Computed values

1. RhYSe in F$\bar{4}$3m: SevenNet-0 (machine-learned potential) isotropic aggregate V$_P$ 4.123 km/s, polycrystalline shear wave velocity 1.370 km/s, Debye temperature from elastic wave velocities 166.8 K
2. TaAlSi in Fdd2: PBEsol isotropic aggregate V$_P$ 5.957 km/s, polycrystalline shear wave velocity 3.438 km/s, Debye temperature from elastic wave velocities 458.5 K
3. Rh$_6$Mg$_2$C in Fm$\bar{3}$m: PET-MAD-S 1.6 (machine-learned potential) isotropic aggregate V$_P$ 5.877 km/s, polycrystalline shear wave velocity 3.112 km/s, Debye temperature from elastic wave velocities 435.2 K
4. Ca3LaFe4C4 in I4mm: PBEsol isotropic aggregate V$_P$ 5.056 km/s, polycrystalline shear wave velocity 3.008 km/s, Debye temperature from elastic wave velocities 394.7 K
5. FeCrNb$_2$ in Fm$\bar{3}$m: MACE-MPA-0 (machine-learned potential) isotropic aggregate V$_P$ 5.879 km/s, polycrystalline shear wave velocity 2.620 km/s, Debye temperature from elastic wave velocities 360.0 K
6. ZrNiSi in Imma: PBEsol isotropic aggregate V$_P$ 6.754 km/s, polycrystalline shear wave velocity 3.849 km/s, Debye temperature from elastic wave velocities 527.6 K
7. CoAu$_7$ in Fm$\bar{3}$m: MACE-MPA-0 (machine-learned potential) (remark: not the ground state) isotropic aggregate V$_P$ 3.129 km/s, polycrystalline shear wave velocity 1.191 km/s, Debye temperature from elastic wave velocities 155.2 K
8. Co$_3$VS$_4$ in P$\bar{4}$3m: LDA isotropic aggregate V$_P$ 4.913 km/s, polycrystalline shear wave velocity 2.366 km/s, Debye temperature from elastic wave velocities 316.8 K
9. Al$_3$MgO in Pm$\bar{3}$m: MACE-MPA-0 (machine-learned potential) (remark: doubtful: the cell is unstable against strain in DFT) isotropic aggregate V$_P$ 9.769 km/s, polycrystalline shear wave velocity 2.150 km/s, Debye temperature from elastic wave velocities 297.2 K
10. Fe$_3$Mn$_2$ in C2/m: PBEsol isotropic aggregate V$_P$ 6.631 km/s, polycrystalline shear wave velocity 3.399 km/s, Debye temperature from elastic wave velocities 514.6 K
11. Y2AgPt5P2 in I4mm: PBEsol isotropic aggregate V$_P$ 4.528 km/s, polycrystalline shear wave velocity 2.277 km/s, Debye temperature from elastic wave velocities 294.4 K
12. InHfN$_2$ in P4/mmm: r²SCAN isotropic aggregate V$_P$ 5.464 km/s, polycrystalline shear wave velocity 2.820 km/s, Debye temperature from elastic wave velocities 406.5 K
13. MgHgZn2Te2Se2 in C2: PBEsol isotropic aggregate V$_P$ 3.574 km/s, polycrystalline shear wave velocity 1.786 km/s, Debye temperature from elastic wave velocities 197.3 K
14. Mo$_3$TaTi$_2$ in P2/m: PBEsol isotropic aggregate V$_P$ 5.313 km/s, polycrystalline shear wave velocity 2.371 km/s, Debye temperature from elastic wave velocities 317.8 K
15. Al$_3$GaInSb$_5$ in Imm2: PBEsol isotropic aggregate V$_P$ 4.257 km/s, polycrystalline shear wave velocity 2.383 km/s, Debye temperature from elastic wave velocities 253.9 K
16. AuCa$_2$Sb in Fm$\bar{3}$m: PET-OMAD-S (machine-learned potential) isotropic aggregate V$_P$ 3.571 km/s, polycrystalline shear wave velocity 2.024 km/s, Debye temperature from elastic wave velocities 228.6 K